DFT results

Q: What does DFT (r2SCAN) give for SrAgPO4 (space group I-4) (remark: without LO-TO splitting)?
A: The top optical phonon is 1008 cm-1.

Q: What does hybrid DFT (HSE06) give for stannite silver zinc tin sulfide (remark: without LO-TO splitting)?
A: The top optical phonon is 344 cm-1.

Q: What does hybrid DFT (HSE06) give for orthorhombic ScAlTa2O8 (space group Imm2, orthorhombic) (remark: without LO-TO splitting)?
A: The top optical phonon is 877 cm-1.

Q: What does DFT-PBEsol give for tetragonal Au2In3Sn (space group P-4m2, tetragonal) (remark: without LO-TO splitting)?
A: The top optical phonon is 147 cm-1.

Q: What does MACE-MPA-0 (machine-learned potential) give for tetragonal Ru2CuNi (space group P4mm, tetragonal) (remark: without LO-TO splitting)?
A: The top optical phonon is 220 cm-1.

Task: estimate the hybrid DFT (HSE06) result for tetragonal PdSi2 (space group I4/mcm, tetragonal) (on the lattice of CoSi2) (remark: without LO-TO splitting).
Answer: top optical phonon 560 cm-1

Q: What does PBEsol+D3 give for orthorhombic magnesium peroxide (space group Cmcm, orthorhombic) (remark: without LO-TO splitting)?
A: The top optical phonon is 878 cm-1.

Task: estimate the hybrid DFT (HSE06) result for tetragonal WZnAl2 (space group I-4m2, tetragonal) (remark: without LO-TO splitting).
Answer: top optical phonon 359 cm-1

Q: What does DFT (LDA) give for tetragonal HfTe (space group I4_1md, tetragonal) (remark: without LO-TO splitting)?
A: The top optical phonon is 191 cm-1.

Q: What does DFT (LDA) give for AuAgSn (space group F-43m) (remark: without LO-TO splitting)?
A: The top optical phonon is 149 cm-1.

Q: What does PET-OMat-S (machine-learned potential) give for orthorhombic Nb5Pd (space group Cmmm, orthorhombic) (+1% biaxial strain in the (010) plane) (remark: without LO-TO splitting)?
A: The top optical phonon is 221 cm-1.

Q: What does DFT (r2SCAN) give for rhombohedral Y2ZnPt3 (space group R-3m, rhombohedral) (on the lattice of Y2ZnNi3) (remark: without LO-TO splitting)?
A: The top optical phonon is 326 cm-1.

Task: estimate the SevenNet-0 (machine-learned potential) result for V3As (space group Pm-3n) (on the lattice of V3P) (remark: without LO-TO splitting).
Answer: top optical phonon 265 cm-1

Task: estimate the BEEF-vdW result for hexagonal LiSr2AgSb2 (space group P-6m2, hexagonal) (remark: without LO-TO splitting).
Answer: top optical phonon 409 cm-1

Q: What does SevenNet-0 (machine-learned potential) give for tetragonal Ta5Ni2 (space group I4/mmm, tetragonal) (on the lattice of Ta5Pd2) (remark: without LO-TO splitting)?
A: The top optical phonon is 152 cm-1.

Q: What does DFT (r2SCAN) give for MoSi2-type Ti2Pd (space group I4/mmm) (-0.75% uniaxial strain along [100]) (remark: without LO-TO splitting)?
A: The top optical phonon is 320 cm-1.